First-principles data

Formula, Space group, Case, Method, Remark, Result
L12 Cu3Pd, -, "Sb at the Pd position, sublattice concentration 1/8", r²SCAN+SOC, -, DOS within ~0.4 eV of EF 0.284 states/eV per atom
fluorite-type nickel disilicide, -, "Mg at the Ni position, sublattice concentration 1/16", LDA, doubtful, DOS within ~0.4 eV of EF 0.328 states/eV per atom
Al5InP4Sb2, P3m1, "Te at the Sb position (next to 1 Al and 3 In), sublattice concentration 1/6", HSE, -, DOS within ~0.4 eV of EF 0.163 states/eV per atom
CN4NbW4, P3m1, -, r²SCAN+SOC, -, DOS within ~0.4 eV of EF 0.380 states/eV per atom
CoNiAuCuN, Pmmm, -, PBEsol+SOC, -, DOS within ~0.4 eV of EF 0.783 states/eV per atom; maximum site-projected spin moment 1.152 μB; maximum absolute site-resolved orbital moment m_orb 0.050 μB
Mg3Y2, P4/mmm, "neutral missing Y atom (8-fold site), calculated in a cell of 40 atoms", r²SCAN+SOC, -, DOS within ~0.4 eV of EF 0.794 states/eV per atom
LiSr2RuO6, P21/c, "Na substituting for Sr, 1 in 8", r²SCAN, -, DOS within ~0.4 eV of EF 0.340 states/eV per atom; DOS spin polarization near EF 59.21 %; cell spin magnetic moment 2.946 μB; maximum site-projected spin moment 0.460 μB
Ba2Pt6GeAs, R-3m, "P substituting for As, 1 in 4", r²SCAN-L, -, DOS within ~0.4 eV of EF 0.381 states/eV per atom
BiIn2Pd8, Cmmm, "Zn at the In position, sublattice concentration 1/6", BEEF-vdW, -, DOS within ~0.4 eV of EF 0.495 states/eV per atom
C11b AlCr2, I4/mmm, "Hf at the Al position, sublattice concentration 1/9", MN15-L, -, DOS within ~0.4 eV of EF 0.693 states/eV per atom
hexagonal close-packed rubidium, -, "neutral Rb vacancy, calculated in a cell of 36 atoms", GGA-PBEsol, -, DOS within ~0.4 eV of EF 0.882 states/eV per atom
Al4Rh3Ru, Pmmm, "neutral missing Rh atom (site 2 of 2), calculated in a cell of 32 atoms", HISS, -, DOS within ~0.4 eV of EF 0.131 states/eV per atom